* Zr5Ge2Te (No. 140): r²SCAN average Bader charge of Zr 1.02 e, average Bader charge of Ge -1.70 e, average Bader charge of Te -1.70 e
* La3CuAg3 (No. 44): r²SCAN average Bader charge of La 1.27 e, average Bader charge of Cu -0.68 e, average Bader charge of Ag -1.04 e
* LaPtGa2Ge (No. 107): r²SCAN average Bader charge of La 1.56 e, average Bader charge of Pt -1.49 e, average Bader charge of Ga 0.28 e, average Bader charge of Ge -0.62 e
* Sc2ZrFe4Ge4 (No. 71): r²SCAN average Bader charge of Sc 1.52 e, average Bader charge of Zr 1.60 e, average Bader charge of Fe -0.05 e, average Bader charge of Ge -1.11 e
* KLiPbO3 (No. 11): r²SCAN average Bader charge of K 0.86 e, average Bader charge of Li 0.87 e, average Bader charge of Pb 2.02 e, average Bader charge of O -1.25 e
* PSe (No. 12): r²SCAN+rVV10 average Bader charge of P 0.28 e, average Bader charge of Se -0.28 e
* HfPd5Si (No. 123): r²SCAN average Bader charge of Hf 1.86 e, average Bader charge of Pd -0.54 e, average Bader charge of Si 0.85 e
* CaNiRhGa2 (No. 119): r²SCAN average Bader charge of Ca 1.42 e, average Bader charge of Ni -0.35 e, average Bader charge of Rh -0.86 e, average Bader charge of Ga -0.10 e
* Tl2Ac2ZrSe6 (C2/m): r²SCAN+rVV10 average Bader charge of Tl 0.57 e, average Bader charge of Ac 1.99 e, average Bader charge of Zr 2.07 e, average Bader charge of Se -1.20 e
* PtB2S4O16 (No. 2): r²SCAN+rVV10 average Bader charge of Pt 1.08 e, average Bader charge of B 2.46 e, average Bader charge of S 4.04 e, average Bader charge of O -1.39 e
* SrCu2GaAl2 (No. 63): r²SCAN average Bader charge of Sr 1.30 e, average Bader charge of Cu -1.16 e, average Bader charge of Ga -0.73 e, average Bader charge of Al 0.88 e
* TiNi (Pnma): r²SCAN average Bader charge of Ti 1.31 e, average Bader charge of Ni -1.31 e
* MnNbS4 (P2/m): r²SCAN+rVV10 average Bader charge of Mn 1.32 e, average Bader charge of Nb 1.99 e, average Bader charge of S -0.83 e
* CaFeSn(PO4)3 (No. 161): r²SCAN+U average Bader charge of Ca 1.70 e, average Bader charge of Fe 2.09 e, average Bader charge of Sn 2.77 e, average Bader charge of P 3.91 e, average Bader charge of O -1.52 e
* Ag4BiP10 (No. 160): r²SCAN average Bader charge of Ag 0.14 e, average Bader charge of Bi 0.61 e, average Bader charge of P -0.12 e
* Ba2Au3GaGe4 (No. 115): r²SCAN average Bader charge of Ba 1.30 e, average Bader charge of Au -0.85 e, average Bader charge of Ga 0.11 e, average Bader charge of Ge -0.04 e
* Ti4ZnAl4 (No. 139): r²SCAN average Bader charge of Ti 0.69 e, average Bader charge of Zn -1.04 e, average Bader charge of Al -0.41 e
* SiO2 (Pnnm): r²SCAN average Bader charge of Si 3.37 e, average Bader charge of O -1.68 e
* Rb2Pu2SnSe6 (C2/m): r²SCAN+rVV10 average Bader charge of Rb 0.81 e, average Bader charge of Pu 1.75 e, average Bader charge of Sn 1.37 e, average Bader charge of Se -1.08 e
* C13H15F5OZn (No. 2): r²SCAN+rVV10 average Bader charge of Zn 1.14 e, average Bader charge of H 0.00 e, average Bader charge of C 0.26 e, average Bader charge of O -1.21 e, average Bader charge of F -0.68 e
* InTaS2 (No. 187): r²SCAN average Bader charge of In 0.37 e, average Bader charge of Ta 1.71 e, average Bader charge of S -1.04 e
* Mg4Ir2SnSi (P-6m2): r²SCAN average Bader charge of Mg 1.56 e, average Bader charge of Ir -3.07 e, average Bader charge of Sn 0.00 e, average Bader charge of Si -0.10 e
* Zr2C (No. 164): r²SCAN average Bader charge of Zr 1.12 e, average Bader charge of C -2.23 e
* La2ZnGe6 (No. 64): r²SCAN average Bader charge of La 1.45 e, average Bader charge of Zn 0.16 e, average Bader charge of Ge -0.51 e
* CaTa4O8 (Cm): r²SCAN average Bader charge of Ca 1.60 e, average Bader charge of Ta 2.22 e, average Bader charge of O -1.31 e
* Na3Ga3GeO8 (R-3m): r²SCAN average Bader charge of Na 0.87 e, average Bader charge of Ga 1.97 e, average Bader charge of Ge 2.45 e, average Bader charge of O -1.37 e
* SrMg6Ga4 (No. 187): r²SCAN average Bader charge of Sr 1.32 e, average Bader charge of Mg 1.42 e, average Bader charge of Ga -2.45 e
* Na2H2P2O7·6H2O (C2/c): r²SCAN+rVV10 average Bader charge of Na 0.89 e, average Bader charge of H 0.63 e, average Bader charge of P 3.87 e, average Bader charge of O -1.42 e
* Ag4Au8Si (No. 25): r²SCAN average Bader charge of Ag 0.26 e, average Bader charge of Au -0.28 e, average Bader charge of Si 1.20 e
* ZnInAlS4 (I-4): r²SCAN average Bader charge of Zn 0.97 e, average Bader charge of In 1.36 e, average Bader charge of Al 2.34 e, average Bader charge of S -1.17 e
* HfTiCSb (No. 187): r²SCAN average Bader charge of Hf 1.67 e, average Bader charge of Ti 1.52 e, average Bader charge of C -2.18 e, average Bader charge of Sb -1.00 e
* Sr11InSb9 (No. 45): r²SCAN+rVV10 average Bader charge of Sr 1.38 e, average Bader charge of In 0.16 e, average Bader charge of Sb -1.70 e